First-principles data

* CaAu6Zn6 (space group P6/mmm, No. 191), neutral interstitial nitrogen (N_i), 39-atom cell: SG4 DOS within ~0.4 eV of EF 0.311 states/eV per atom
* CaPd2Au4 (space group I4/mmm, No. 139), cadmium-on-gold substitution (CdAu), 1 in 16: DFT-HSE06 DOS within ~0.4 eV of EF 0.239 states/eV per atom
* Ti5Zn4Al (space group P4/mmm): DFT-HSE06 (remark: doubtful) total magnetic moment per atom 0.48 μB/atom
* Mg4FeRh5(101) (space group P4/mmm, No. 123), 6.0 Å film: MACE-MPA-0 (machine-learned potential) specific surface energy 1.82 J/m^2
* Sr2AsBr (space group I41/amd): SOGGA electron band mass 0.35 m_e
* Sc5Ag4Zn (space group P4/mmm), (101) surface, 9.9 Å film: DFT-r2SCAN average nearest-neighbor distance ⟨dNN⟩ 2.864 angstrom, z_max − z_min of the slab's atomic positions 9.079 angstrom, shortest interatomic distance 2.797 angstrom
* V3Ir(110) (space group Fm-3m, No. 225), 10.5 Å film: DFT-r2SCAN specific surface energy 3.00 J/m^2
* ZrNi5B2 (space group Immm), (100) surface, 5.1 Å film: DFT-r2SCAN DOS within ~0.2 eV of EF 0.591 states/eV per atom
* MgHg4SeTe4 (space group Imm2), (010) surface, 4.6 Å film: DFT-HSE06 electron affinity 3.79 eV
* ScIrO4 (space group P21/c), (001) surface, 7.0 Å film: WC electron affinity 5.78 eV
* Ga4AlN3P2 (space group C2): PET-OMat-S (machine-learned potential) (remark: without LO-TO splitting) highest Γ-point phonon frequency 613 1/cm
* MgSiPAs (space group Cc), (010) surface, 16.5 Å film: mTASK computed min. direct gap 1.761 eV
* SnSi4 (space group Cm, No. 8), boron-on-silicon substitution (BSi) (site 2 of 5), 1 in 24: SCAN (remark: doubtful: it includes the strain energy of another functional's geometry) substitutional energy 0.75 eV
* LiRuBi2O6 (space group R3): DFT-HSE06 (remark: not the ground state) computed largest gap near EF 1.486 eV, computed electronic gap between occupied and empty levels 1.486 eV, highest spin moment of any atom 2.075 μB
* ScHf2ZrN4 (space group P2/m, No. 10), carbon-on-nitrogen substitution (CN) (next to 3 Hf, 1 Sc and 2 Zr), 1 in 16: DFT-r2SCAN DOS within ~0.4 eV of EF 0.269 states/eV per atom
* LaMoO4 (space group C2/c, No. 15): DFT-r2SCAN total magnetic moment per atom 0.17 μB/atom
* Rh2Al5 (space group P63/mmc), Mg substituting for Al (next to 8 Al and 4 Rh), 1 in 20: HSEsol DOS within ~0.4 eV of EF 0.183 states/eV per atom
* SrNiAl2 (space group R-3m, No. 166), lead-on-aluminum substitution (PbAl), 1 in 16: DFT-PBEsol DOS within ~0.4 eV of EF 0.635 states/eV per atom
* Ti2AgAl3 (space group Cmmm, No. 65): r2SCAN+SOC formation enthalpy -0.36 eV per atom
* MgLa2 (space group Cmcm), (001) surface, 14.3 Å film: DFT-HSE06 (remark: doubtful: it includes the strain energy of another functional's geometry) specific surface energy 0.78 J/m^2
* MnPt2Cu6(100) (space group C2/m, No. 12), 10.5 Å film: DFT-r2SCAN (remark: not the ground state) specific surface energy 1.87 J/m^2
* Cr2AuSe4 (space group Fd-3m, No. 227): DFT-r2SCAN DOS within ~0.4 eV of EF 0.337 states/eV per atom, electron spin polarization in an energy window around EF 37.15 %, GH 19.38 GPa, Hill-averaged Young's modulus 53.79 GPa, elastic tensor component C11 99.14 GPa, elastic tensor component C12 70.18 GPa
* MnCo5Ga2 (space group I4/mmm, No. 139): DFT-r2SCAN formation enthalpy -0.16 eV per atom
* NaLiPdZnO4 (space group P2/m): MACE-MPA-0 (machine-learned potential) cell volume per atom 10.8 Å^3/atom